rMS-RPBEl predicts that a Co2GaGe2(0001) slab (No. 164) (9.4 Å thick) has a density of states within about 0.2 eV of the Fermi energy of 0.553 states/eV per atom.

DFT-PBEsol predicts that the (010) surface of TaIr5 (Cmmm) (11.6 Å film) has a density of states within about 0.2 eV of the Fermi energy of 0.905 states/eV per atom.

DFT (LDA) predicts that a PtNi2Si4(11-20) slab (No. 166) (9.2 Å thick) (remark: doubtful) has a density of states within about 0.2 eV of the Fermi energy of 0.281 states/eV per atom.

DFT-r2SCAN predicts that the (001) surface of Nb2Te (C2/m) (9.5 Å film) has a density of states within about 0.2 eV of the Fermi energy of 0.356 states/eV per atom.

BEEF-vdW predicts that Ni4Au3 (No. 139) has a density of states within about 0.2 eV of the Fermi energy of 1.134 states/eV per atom, a spin polarization around the Fermi energy of -67.59 % and a largest atomic spin magnetic moment of 0.519 μB.

r2SCAN+rVV10 predicts that CoAg2Al2 (No. 160) has a density of states within about 0.2 eV of the Fermi energy of 0.315 states/eV per atom, a spin polarization around the Fermi energy of -6.40 % and a largest atomic spin magnetic moment of 1.706 μB.

DFT-PBEsol gives ordered Ta0.8Nb0.2Mo (No. 123) a density of states within about 0.2 eV of the Fermi energy of 0.659 states/eV per atom.

DFT-HSE06 predicts that Fe4CoGa2 (R-3m) has a density of states within about 0.2 eV of the Fermi energy of 0.332 states/eV per atom, a spin polarization around the Fermi energy of -31.99 % and a largest atomic spin magnetic moment of 2.893 μB.

DFT-r2SCAN gives a Mn2FeCo(11-20) slab (No. 160) (3.6 Å thick) a density of states within about 0.2 eV of the Fermi energy of 0.676 states/eV per atom, a spin polarization around the Fermi energy of -50.73 % and a largest atomic spin magnetic moment of 4.076 μB.

HSEsol gives Zr3Ta2C5 (C2/m) a density of states within about 0.2 eV of the Fermi energy of 0.197 states/eV per atom.

r2SCAN+D3(BJ)+SOC predicts that Ca2Pd6Sn (No. 164) has a density of states within about 0.2 eV of the Fermi energy of 0.358 states/eV per atom.

vdW-DF3-opt1 predicts that a (10-10) film of Mo2GaC (about 8 Å thick, with Sn for the outermost Ga) has a density of states within about 0.2 eV of the Fermi energy of 0.686 states/eV per atom.

optPBE-vdW predicts that a TaVB4(11-20) slab (No. 191) (7.6 Å thick) has a density of states within about 0.2 eV of the Fermi energy of 0.314 states/eV per atom.

DFT-HSE06 predicts that a TaNb2CrN2(100) slab (No. 129) (4.6 Å thick) has a density of states within about 0.2 eV of the Fermi energy of 0.490 states/eV per atom.

DFT (LDA) gives a BaPd2InGe(100) slab (No. 129) (4.5 Å thick) a density of states within about 0.2 eV of the Fermi energy of 0.436 states/eV per atom.

DFT-HSE06 gives a SrAu2Ge2(110) slab (No. 129) (8.9 Å thick) a density of states within about 0.2 eV of the Fermi energy of 0.367 states/eV per atom.